Calculations on the second intermediate (Int2) for OH⁻ attack on Si(GeH₃)₂F-GeH₃ (a cluster representing SiGe) leading to Si–Ge bond rupture in water (3 further explicit waters, etchant at 1 mol/L, associative path; at this point: with the bond broken and a new group on the center) with B3LYP-D4/C-PCM yield a Si-Ge distance (bond to the leaving group) of 4.381 Å, a Si-O distance (new bond) of 1.645 Å and an angle between the new bond and the bond to the leaving group of 93 degrees.

With B3LYP-D4/C-PCM, we obtain for the intermediate in the aqueous oxidation of the Si-Ge bond of SiH2(OH)-Ge(SiH3)3 (a cluster model of SiGe) by HO2⁻ (3 further explicit waters, etchant at 1 mol/L, multistep oxidation; at this point: adduct) a Si-Ge distance (bond to the leaving group) of 2.674 Å.

Calculations on the second intermediate (Int2) for HF₂⁻ attack on Si(GeH₃)₂(OH)-GeH₃ (a cluster representing SiGe) leading to Si–Ge bond rupture in water (3 further explicit waters, etchant at 1 mol/L, associative path; at this point: with the bond broken and a new group on the center) with B3LYP-D4/C-PCM (remark: a structure keeps a stray imaginary mode) yield a Si-Ge distance (bond to the leaving group) of 4.295 Å, a Si-F distance (new bond) of 1.649 Å and an angle between the new bond and the bond to the leaving group of 179 degrees.

With B3LYP-D4/C-PCM, we obtain for the third transition state in the aqueous cleavage of the Si-Ge bond of Si(OSiH3)3-GeH3 (a cluster model of SiGe under its native oxide) by HF (3 further explicit waters, etchant at 1 mol/L, associative path; at this point: H transfer) a Si-Ge distance (bond to the leaving group) of 4.026 Å and a magnitude of the imaginary frequency of 482 cm-1.

With B3LYP-D4/C-PCM, we obtain for the fourth transition state in the aqueous cleavage of the Si-Ge bond of Si(GeH3)2F-GeH3 (a cluster model of SiGe) by F⁻ (3 further explicit waters, etchant at 1 mol/L, associative path; at this point: H transfer) a Si-Ge distance (bond to the leaving group) of 4.248 Å and a magnitude of the imaginary frequency of 1193 cm-1.

With B3LYP-D4/C-PCM, we obtain for TS1 (aqueous Si–Ge cleavage by OH⁻, SiH(GeH₃)₂-GeH₃ cluster model of SiGe) (3 further explicit waters, etchant at 1 mol/L, associative path; at this point: Si-O forms) a Si-Ge distance (bond to the leaving group) of 2.389 Å, a magnitude of the imaginary frequency of 119 cm-1, a Si-O distance (forming bond) of 2.263 Å and an angle between the forming bond and the bond to the leaving group of 84 degrees.

Calculations on the second transition state in the aqueous oxidation of the Si-Ge bond of SiH(GeH3)(SiH3)-GeH3 (a cluster model of SiGe) by HO2⁻ (3 further explicit waters, etchant at 1 mol/L, multistep oxidation; at this point: Ge-O forms, Si-Ge breaks and O-O breaks) with B3LYP-D4/C-PCM yield a Si-Ge distance (bond to the leaving group) of 2.584 Å and a magnitude of the imaginary frequency of 322 cm-1.

With B3LYP-D4/C-PCM, we obtain for the first intermediate in the aqueous cleavage of the Si-Ge bond of SiH(GeH3)F-GeH3 (a cluster model of SiGe) by F⁻ (3 further explicit waters, etchant at 1 mol/L, associative path; at this point: adduct) a Si-Ge distance (bond to the leaving group) of 2.396 Å.

With B3LYP-D4/C-PCM, we obtain for the third transition state in the aqueous cleavage of the Si-Ge bond of SiH2(OH)-GeH3 (a cluster model of SiGe) by water (3 further explicit waters, in pure water, associative path; at this point: 2 H transfers) a Si-Ge distance (bond to the leaving group) of 4.132 Å and a magnitude of the imaginary frequency of 1243 cm-1.

With B3LYP-D4/C-PCM, we obtain for the first transition state in the aqueous cleavage of the Si-Ge bond of Si(GeH3)(OH)2-GeH3 (a cluster model of SiGe) by HF2⁻ with NH4⁺ (3 further explicit waters, etchant at 1 mol/L, its parts already together, associative path; at this point: Si-F forms) a Si-Ge distance (bond to the leaving group) of 2.390 Å, a magnitude of the imaginary frequency of 79 cm-1, a Si-F distance (forming bond) of 2.227 Å and an angle between the forming bond and the bond to the leaving group of 80 degrees.

With B3LYP-D4/C-PCM, we obtain for water-solvated SiH(GeH₃)(SiH₃)-GeH₃ (prior to attack on the bond marked by the dash) a Si-Ge distance (bond to the leaving group) of 2.392 Å.

With B3LYP-D4/C-PCM, we obtain for the first intermediate in the aqueous cleavage of the Si-Ge bond of Si(OSiH3)(GeH3)2-GeH3 (a cluster model of SiGe under its native oxide) by OH⁻ (3 further explicit waters, etchant at 1 mol/L, associative path; at this point: adduct) a Si-Ge distance (bond to the leaving group) of 2.407 Å.

Calculations on the first intermediate in the aqueous cleavage of the Si-Ge bond of SiHF2-GeH3 (a cluster model of SiGe) by F⁻ (3 further explicit waters, etchant at 1 mol/L, associative path; at this point: adduct) with B3LYP-D4/C-PCM yield a Si-Ge distance (bond to the leaving group) of 2.399 Å.

With B3LYP-D4/C-PCM, we obtain for the first intermediate in the aqueous oxidation of the Si-Ge bond of SiH2(OH)-Ge(GeH3)3 (a cluster model of SiGe) by peracetic acid (3 further explicit waters, etchant at 1 mol/L, multistep oxidation; at this point: adduct) a Si-Ge distance (bond to the leaving group) of 2.431 Å.

With B3LYP-D4/C-PCM, we obtain for the second intermediate (Int2) for HF₂⁻ attack on SiH₃-GeH₃ (a cluster representing SiGe) leading to Si–Ge bond rupture in water (3 further explicit waters, etchant at 1 mol/L, associative path; at this point: with the bond broken and a new group on the center) a Si-Ge distance (bond to the leaving group) of 4.170 Å, a Si-F distance (new bond) of 1.653 Å and an angle between the new bond and the bond to the leaving group of 81 degrees.

Calculations on the first transition state in the aqueous cleavage of the Si-Ge bond of Si(OSiH3)2(GeH3)-GeH3 (a cluster model of SiGe under its native oxide) by HF (3 further explicit waters, etchant at 1 mol/L, associative path; at this point: Si-F forms and 2 H transfers) with B3LYP-D4/C-PCM yield a Si-Ge distance (bond to the leaving group) of 2.396 Å, a magnitude of the imaginary frequency of 472 cm-1, a Si-F distance (forming bond) of 1.921 Å and an angle between the forming bond and the bond to the leaving group of 88 degrees.

Calculations on the third intermediate in the aqueous cleavage of the Si-Ge bond of SiHF2-GeH3 (a cluster model of SiGe) by F⁻ (3 further explicit waters, etchant at 1 mol/L, associative path; at this point: with the bond broken and a new group on the center) with B3LYP-D4/C-PCM yield a Si-Ge distance (bond to the leaving group) of 6.125 Å, a Si-O distance (new bond) of 1.726 Å and an angle between the new bond and the bond to the leaving group of 3 degrees.

Calculations on the third intermediate in the aqueous cleavage of the Si-Ge bond of SiH2(GeH3)-GeH3 (a cluster model of SiGe) by F⁻ (3 further explicit waters, etchant at 1 mol/L, associative path; at this point: with the bond broken and a new group on the center) with B3LYP-D4/C-PCM yield a Si-Ge distance (bond to the leaving group) of 4.613 Å.